Q: What does ωB97M-V//ωB97X-D3(BJ) give for gaseous Rh(EtCp)(C2H4)⁻ (anion of: (ethylcyclopentadienyl)(ethylene)rhodium)?
A: The ground-state 2S + 1 value is 2.

Q: What does ωB97M-V//PBE0-D3(BJ) give for gaseous WHF4?
A: The spin multiplicity of the lowest-energy spin state is 2.

Q: What does ωB97M-V//ωB97X-D3(BJ) give for gaseous CrMe2⁺ (rearranged, cation of: dimethylchromium)?
A: The ground-state 2S + 1 value is 6.

Task: estimate the ωB97M-V//ωB97X-D3(BJ) result for gaseous RhCp(CO)(PH3)⁺ (cation of: carbonyl(cyclopentadienyl)(phosphine)rhodium).
Answer: ground-state 2S + 1 value 2

Q: What does ωB97M-V//ωB97X-D3(BJ) give for gaseous ClO⁺ (cation of: chlorine monoxide)?
A: The ground-state 2S + 1 value is 3.

Task: estimate the ωB97M-V//PBE0-D3(BJ) result for gaseous CoHBr.
Answer: spin multiplicity of the lowest-energy spin state 4

Task: estimate the ωB97M-V//ωB97X-D3(BJ) result for gaseous Sc(MeCp)2⁺ (cation of: bis(methylcyclopentadienyl)scandium).
Answer: ground-state 2S + 1 value 1

Task: estimate the ωB97M-V//ωB97X-D3(BJ) result for gaseous SnF(NH2)2⁺ (cation of: diamidofluorotin).
Answer: ground-state 2S + 1 value 1

Q: What does ωB97M-V//ωB97X-D3(BJ) give for gaseous Mo(OMe)⁻ (anion of: methoxomolybdenum)?
A: The ground-state 2S + 1 value is 5.

Q: What does ωB97M-V//ωB97X-D3(BJ) give for gaseous ReI4⁻ (anion of: rhenium tetraiodide)?
A: The ground-state 2S + 1 value is 5.

Q: What does ωB97M-V//ωB97X-D3(BJ) give for gaseous ZrI3⁺ (cation of: zirconium triiodide)?
A: The ground-state 2S + 1 value is 1.

Q: What does ωB97M-V//ωB97X-D3(BJ) give for gaseous Ru(OMe)3⁺ (cation of: trimethoxoruthenium)?
A: The ground-state 2S + 1 value is 3.

Task: estimate the ωB97M-V//ωB97X-D3(BJ) result for gaseous AlH(NHMe)⁻ (anion of: hydrido(methylamido)aluminium).
Answer: ground-state 2S + 1 value 1

Task: estimate the ωB97M-V//ωB97X-D3(BJ) result for gaseous ZrI3⁻ (anion of: zirconium triiodide) (remark: a ground state's spin is unsure).
Answer: ground-state 2S + 1 value 3

Task: estimate the ωB97M-V//PBE0-D3(BJ) result for gaseous PtI2 (remark: spin-orbit coupling is treated only roughly).
Answer: spin multiplicity of the lowest-energy spin state 3

Q: What does ωB97M-V//ωB97X-D3(BJ) give for gaseous LuCl2⁻ (anion of: lutetium dichloride)?
A: The ground-state 2S + 1 value is 1.